Computed values

According to r2SCAN meta-GGA, Sn3O4 [P21/c] has a net magnetic moment μ of 0.00 μ_B/atom. At the Boltzmann equation in PET-OMAD, on a structure that the potential relaxed and DFT didn't level, HgSc2S4 [Fd-3m] (temperature: 300, grain: 50) shows a directionally averaged lattice contribution to the thermal conductivity at room temperature (MLFF + BTE) of 2.16 W m⁻¹ K⁻¹, a lattice thermal conductivity along the most conductive direction at room temperature from the Boltzmann transport equation with a machine-learned potential of 2.16 W m⁻¹ K⁻¹, a κ_L along the lowest-κ direction at room temperature (MLIP, BTE) of 2.16 W m⁻¹ K⁻¹, a κ_ph anisotropy ratio (max/min, 300 K, MLFF + BTE) of 1.00, a κ_L,avg (300 K, isotopically pure, BTE, MLIP) of 2.16 W m⁻¹ K⁻¹ and an average phonon linewidth as a percentage of frequency at room temperature from a BTE calculation with a machine learning potential (MLP) of 2.6 %. At the r2SCAN meta-GGA level, K4ZnP2 [R-3m, rhombohedral] shows an electronic dielectric constant of 4.24. According to r2SCAN, of the electrons alone, at long wavelengths, LiMgH3 [R3c, rhombohedral] has an optical refractive index of 1.899 and a birefringence magnitude of 0.011. At the r2SCAN meta-GGA level, NaAlMoO5 [Cc, monoclinic] shows a ΔH_f of -2.48 eV/atom. At the r2SCAN meta-GGA level, Ti2RuC [P4/mmm, tetragonal] shows a net magnetic moment μ of 0.00 μ_B/atom. According to r2SCAN meta-GGA, LiPt2Ga [I4/mmm, tetragonal] has a volume per atom of 13.6 A^3/atom. At the r2SCAN+rVV10 level, InAlTe3 [Cc, monoclinic] shows a ΔH_f of -0.47 eV/atom. At the r2SCAN+rVV10 level, Rb2KPtH3 [P4/mmm, tetragonal] shows a crystal density of 4.23 g/cm3, a formation energy ΔE_cp relative to the most competing phases of 50 meV/atom and an energy of cohesion of 2.56 eV/atom. At the HSE06 hybrid DFT level, Cs2Po2O5 [Amm2, orthorhombic] shows a ΔH_f of -1.11 eV/atom. According to r2SCAN+rVV10 with independent particles and r2SCAN+rVV10's gap, cristobalite-like GeSe2 [I-42d, tetragonal] has an ion-clamped dielectric constant within the independent-particle approximation (IPA) of 7.83 and a spread in the absorption edge across light polarizations of 0.22 eV. According to Boltzmann equation in PET-MAD, on a structure that the potential relaxed and DFT didn't, BaZnI4 [I41/a, tetragonal] (temperature: 300) has a directionally averaged lattice contribution to the thermal conductivity at room temperature (MLFF + BTE) of 0.52 W m⁻¹ K⁻¹, a lattice thermal conductivity along the most conductive direction at room temperature from the Boltzmann transport equation with a machine-learned potential of 0.60 W m⁻¹ K⁻¹, a κ_L along the lowest-κ direction at room temperature (MLIP, BTE) of 0.35 W m⁻¹ K⁻¹, a κ_ph anisotropy ratio (max/min, 300 K, MLFF + BTE) of 1.70, a κ_L,avg (300 K, isotopically pure, BTE, MLIP) of 0.52 W m⁻¹ K⁻¹ and an average phonon linewidth as a percentage of frequency at room temperature from a BTE calculation with a machine learning potential (MLP) of 4.0 %.